According to r2SCAN, ZrSnSSe3 (#6) has a theoretical lowest direct band-gap energy E_dir of 1.280 eV. At the PBEsol level, a (110)-oriented film of gadolinium chromate(V) (thickness t ≈ 10 Å) shows a unit cell dimension a of 5.953 angstrom, a unit-cell edge length b of 5.953 angstrom, a mean nearest-neighbor separation of 1.788 angstrom and an out-of-plane distance between the outermost atoms of 9.537 angstrom. At the HSE06 level, neutral H at an interstitial site (H_i) in ZrIn3 (#139) (36-atom supercell, In-rich conditions) (remark: doubtful: it includes the strain energy of another functional's geometry) shows a defect formation enthalpy ΔH_f of 0.34 eV. According to r2SCAN, CsRbZn2P2 (#164) has a unit cell dimension a of 4.089 angstrom and a c-axis length of 11.27 angstrom. At the r2SCAN level, the Li4OBr2(100) surface (#139) (9.7 Å thin film) shows an E_surf of 0.42 J m⁻². At the SevenNet-l3i5 (machine-learned potential) level, CrRu3 (P63/mmc) shows a cell volume per atom of 13.5 Å^3/atom. At the SevenNet-0 (machine-learned potential) level, LiBaBi (#194) (remark: without LO-TO splitting) shows a maximum zone-center phonon frequency (no LO-TO splitting) of 279 cm⁻¹. According to MS-PBEl, In7P3As4 (R3m) has a theoretical width of the largest electronic gap close to E_F of 0.218 eV and a theoretical energy gap between occupied and unoccupied states of 0.218 eV.